DFT results

[r²SCAN] H_i in an a-Al₂O₃ stack between TiN(001) electrodes with 5.2 O/nm² in excess, 2.5 Å from the outermost atomic plane of the electrode at interface 1, 8.6×10¹³ cm⁻² (remark: one site in one model; only its sign was checked against measurements): shift of the electron barrier (positive if the effective work function rises) = -0.35 eV